Simulation summary

- perovskite BaZrO3 with 1 Ba vacancy and 1 O vacancy in 8 formula units, lowest arrangement found, stress-free, space group Amm2, pseudocubic axes a ≤ b ≤ c: r2SCAN+rVV10 (remark: not checked against measurements; includes local shifts around the defects) mean polar displacement of Zr along a 0.021 Å, mean polar displacement of Zr along b 0.021 Å, mean polar displacement of Zr along c 0.000 Å, ionic polarization from formal charges 4.7 μC/cm²